First-principles data

HfTaTi2Ge4Si4 (C222) / WC (remark: doubtful: it includes the strain energy of another functional's geometry) / alloy formation enthalpy from the F222 parent compounds HfTiGe2Si2 and TaTiGe2Si2: -5.646 meV per atom